With RPBE//r²SCAN+rVV10, we obtain for the removal of one surface atom as SiH2(g) on (100) surface of Si₀.₅Ge₀.₅, reconstructed p(2×2) with buckled dimers and initially bare, after adsorbing 8.2 H per square nanometre (lateral cell area of 1.23 nm²) (remark: not checked against measurements; a rebuilt layer, which a real surface needn't reach; an upper bound; one random arrangement of the alloy) a removal energy at the easiest site found, with any ligands taken from the surface of 3.81 eV.
Calculations on the removal of one surface atom as Al(g) on S/Al(100) with 9.4 S atoms nm⁻² adsorbed on the originally clean surface (lateral cell area of 1.27 nm²) with RPBE//r²SCAN+rVV10 (remark: not checked against measurements; a rebuilt layer, which a real surface needn't reach; an upper bound) yield a removal energy at the easiest site found, with any ligands taken from the surface of 3.10 eV.
With HSE06//r²SCAN+rVV10, we obtain for the removal of one surface atom as CF(g) on diamond(100)-(2×1), with one H on each dimer atom, after replacing 11.9 H per nm² by F (lateral cell area of 1.01 nm²) (remark: not checked against measurements; an upper bound) a removal energy at the easiest site found, with any ligands taken from the surface of 9.02 eV.
With HSE06//r²SCAN+rVV10, we obtain for the removal of one surface atom as NH3(g) on HCl-dosed β-Si₃N₄(10-10) with 4.5 nm⁻² NH₂ and 4.5 nm⁻² NH, at HCl coverage 4.5 nm⁻² (lateral cell area of 1.32 nm²) (remark: not checked against measurements; an upper bound) a removal energy at the easiest site found, with any ligands taken from the surface of 1.44 eV.